| Compound | Space group | Method | Remark | Formation enthalpy [eV per atom] |
|---|---|---|---|---|
| Cu4NiCo5 | P3m1 | DFT (r2SCAN) | - | 0.07 |
| Ga3Al2N3Sb2 | Cm | TPSS | doubtful: it includes the strain energy of another functional's geometry | -0.29 |
| BiBaBS4 | C2/m | DFT (PBEsol) | - | -0.97 |
| Ag2Nb | P6/mmm | DFT (PBEsol) | - | 0.18 |
| lutetium sulfide (Lu2S3) | Pnma | DFT (LDA) | doubtful: it includes the strain energy of another functional's geometry | -2.17 |
| Hg4Ag5 | I4/mmm | SevenNet-0 (machine-learned potential) | - | 0.06 |
| CuCdSn4O6 | Pm | DFT (PBEsol) | doubtful | -1.09 |
| Na2TlInCl4 | Imma | DFT (PBEsol) | - | -1.33 |